Crystal; System; Method; Remark; C-F bond distance [Å]; d_min(C–C) [Å]; Maximum bond distance r_max(C–C) [Å]; r(C_ads–O_surf) [Å]; Vertical offset Δz from the highest non-H atom of the pre-adsorption surface [Å]
clean β-Ga2O3(010) slab; "C atom (in C4F5; bonded to F and 2 C, and to O of the surface) of reacted hexafluorobutadiene (split into F (on Ga) and C4F5 (on Ga and O)), coverage 0.73 per nm²"; r2SCAN+rVV10; "the surface is metastable, as it has a lower form; other products may be lower"; 1.37; 1.57; 1.59; 1.37; 1.5